DFT results

fluorinated wz-ZnO(10-10) (11.9 F/nm²) with adsorbed PH3, intact molecule, surface coverage 0.75 nm^-2
functional: r2SCAN+rVV10
remark: the surface is metastable, as it has a lower form; a bond of the surface opens
shortest bond from adsorbate P to surface Zn: 2.35 Å
largest change in P-H bond length on adsorption: -0.016 Å